At the DFT-LDA level, Sb substituting for Se (site 1 of 8) in a sheet of Hf3Ti2Se8Te2 (1 in 16) shows a calculated gap between filled and empty levels of 0.000 eV.

According to LC-ωPBE, Ga on the Zn site (Ga(Zn)) in MgZn2CrN4 (Pmn21, No. 31) (1 in every 8 substituted) has a calculated gap between filled and empty levels of 6.396 eV, a net spin moment of the cell of 1 μB and a largest spin moment on one atom of 0.874 μB.

According to MS0, As substituting for Se (site 3 of 4) in Hf2ZrSnSe8 (P2/m) (1 in 16) has a calculated gap between filled and empty levels of 0.000 eV.

At the HSE06 hybrid DFT level, a neutral Si interstitial (Si(i)) in Hf2ZrPd4Si4 (C2/m, No. 12) (cell size N_atoms = 33) shows a calculated gap between filled and empty levels of 0.000 eV.

According to DFT (PBEsol), Zn on the Cd site (Zn(Cd)) in Pb3CdSeTe3 (Pmmm, No. 47) (1 in every 4 substituted) has a calculated gap between filled and empty levels of 0.000 eV.

At the RS-DDH level, I on the S site (I(S)) (site 2 of 3) in NaScP2S6 (Fdd2, No. 43) (1 in every 24 substituted) shows a calculated gap between filled and empty levels of 1.980 eV, a net spin moment of the cell of 1 μB and a largest spin moment on one atom of 0.227 μB.

At the optB88-vdW level, Cu on the Ta site (Cu(Ta)) in M-yttrium orthotantalate (25% Cu-doped) (remark: doubtful: the cells may differ in a second way, such as a distortion that only some of them made, so their differences needn't come from the stated change) shows a calculated gap between filled and empty levels of 0.168 eV.

According to HSE06 hybrid DFT, Si substituting for N (next to 2 C) in FeC6N6H8O2 (C2/m) (1 in 12) has a calculated gap between filled and empty levels of 1.499 eV, a net spin moment of the cell of 7 μB and a largest spin moment on one atom of 3.626 μB.

According to DD-RSH-CAM, In on the Mn site (In(Mn)) in ScMnF5 (C2/c, No. 15) (1 in every 4 substituted) has a calculated gap between filled and empty levels of 4.008 eV, a net spin moment of the cell of 16 μB and a largest spin moment on one atom of 4.493 μB.

According to HSE06+D3(BJ), Pb substituting for Ga (site 2 of 4) in delta-GaSe (P63mc) (1 in 24) has a calculated gap between filled and empty levels of 0.167 eV and a largest spin moment on one atom of 0.132 μB.

At the optB88-vdW level, neutral In on the Li site (In(Li)) (site 2 of 2) in Li2In2SiS6 (Cc, No. 9) (cell size N_atoms = 44) shows a calculated gap between filled and empty levels of 0.927 eV.

At the PBEsol0 level, a neutral O-site vacancy (V(O)) (site 1 of 2) in β-RbCO2 (cell size N_atoms = 32) shows a calculated gap between filled and empty levels of 3.033 eV.

According to DFT (PBEsol), neutral Cd on the Mg site (Cd(Mg)) (site 1 of 3) in ordered Mg0.75Cd0.125Zn0.125S (P4/mmm, No. 123) (cell size N_atoms = 32) has a calculated gap between filled and empty levels of 0.114 eV.

At the DD-RSH-CAM level, a neutral Ir vacancy (site 1 of 2) in Sc3IrO6 (R-3) (40-atom cell) shows a calculated gap between filled and empty levels of 2.668 eV, a net spin moment of the cell of 1 μB and a largest spin moment on one atom of 0.808 μB.

At the optB86b-vdW level, Br on the O site (Br(O)) (site 1 of 2) in nickel(II) metaborate (C2/c, No. 15) (6.25% Br-doped) (remark: not the ground state) shows a calculated gap between filled and empty levels of 0.593 eV.

At the SOGGA level, a neutral Zr-site vacancy (V(Zr)) (next to 6 S) in Zr2Pt3S5Se5 (P3m1, No. 156) (cell size N_atoms = 45) shows a calculated gap between filled and empty levels of 0.000 eV.

At the r2SCAN meta-GGA level, Sn on the Ge site (Sn(Ge)) in GeSi8C (Cm, No. 8) (1 in every 4 substituted) shows a calculated gap between filled and empty levels of 0.000 eV.

According to DFT-LDA, neutral As on the Au site (As(Au)) in CaAuAs (P63mc, No. 186) (cell size N_atoms = 24) has a calculated gap between filled and empty levels of 0.000 eV.

At the DFT-LDA level, a neutral Al-on-Sb antisite in Ga3AlAs2Sb2 (C2) (48-atom cell) shows a calculated gap between filled and empty levels of 0.000 eV.

According to PBEsol+D3, a neutral H interstitial in In4GaAlAs6 (Pm) (24-atom cell) has a calculated gap between filled and empty levels of 0.000 eV.

According to PBE0-1/3, a neutral Hf-site vacancy (V(Hf)) in ordered Hf0.5Zr0.5O2 (I41md, No. 109) (cell size N_atoms = 48) has a calculated gap between filled and empty levels of 3.936 eV, a net spin moment of the cell of 4 μB and a largest spin moment on one atom of 0.845 μB.

According to HSE06 hybrid DFT, Mg on the Tl site (Mg(Tl)) in AgTl2CrCl6 (C2/m, No. 12) (1 in every 8 substituted) has a calculated gap between filled and empty levels of 1.787 eV, a net spin moment of the cell of 13 μB and a largest spin moment on one atom of 3.592 μB.

According to DFT (PBEsol), I on the Se site (I(Se)) (site 2 of 3) in HfSn3S5Se3 (Cm, No. 8) (1 in every 6 substituted) has a calculated gap between filled and empty levels of 0.000 eV.

At the BLYP level, PbSnSTe (P-1, No. 2) shows a calculated gap between filled and empty levels of 0.077 eV.